DFT results

NaBiS2 in R3m; PET-OMAD-S (machine-learned potential); formation enthalpy: -0.75 eV/atom
Ca₃ZnO₄ (calcium zinc oxide) in Pm3̄m, #221; DFT (LDA); formation enthalpy: -2.81 eV/atom
IrAu₃ intermetallic in Pm3̄m, #221; DFT (r2SCAN); formation enthalpy: 0.38 eV/atom
GaAlB₂Sb₄ in Amm2, #38; MACE-MPA-0+D3(BJ) (machine-learned potential); formation enthalpy: 0.24 eV/atom
ZrSnS₃Te in P3m1, #156; hybrid DFT (HSE06) (remark: doubtful: it includes the strain energy of another functional's geometry); formation enthalpy: -0.90 eV/atom
ZrPtSi (zirconium platinum silicide) in Pnma, #62; LAK (remark: doubtful: it includes the strain energy of another functional's geometry); formation enthalpy: -1.19 eV/atom
RbLaF4 in P4/mmm; MS2 (remark: doubtful: it includes the strain energy of another functional's geometry); formation enthalpy: -3.63 eV/atom
NbPt2Se4Te2 in C2/m; optPBE-vdW; formation enthalpy: -0.32 eV/atom
Ti3C2 in R3m; hybrid DFT (HSE06) (remark: doubtful: it includes the strain energy of another functional's geometry); formation enthalpy: -0.87 eV/atom
Hf₂NbTe₂ (hafnium niobium telluride) in I4/mmm, #139; optB88-vdW; formation enthalpy: -0.62 eV/atom
Fr₂MgH₄ (francium magnesium hydride) in I4/mmm, #139; DFT (r2SCAN); formation enthalpy: -0.28 eV/atom
Zn2NF in I41/amd; SCAN (remark: doubtful: it includes the strain energy of another functional's geometry); formation enthalpy: -0.93 eV/atom
Fr₂Li₂ZnCuPo₄ in C222, #21; mBEEF; formation enthalpy: -0.63 eV/atom
InGa3N4 in R3m; DFT (PBEsol); formation enthalpy: -0.38 eV/atom
chalcopyrite Ga₂AsP; DFT (r2SCAN); formation enthalpy: -0.49 eV/atom
Pd₆In₃Mg₂Ga intermetallic in Cmmm, #65; r²SCAN+SOC; formation enthalpy: -0.64 eV/atom